First-principles data

Al<sub>3</sub>Y in Fm-3m, No. 225; DFT (PBEsol); theoretical band gap 0.00 eV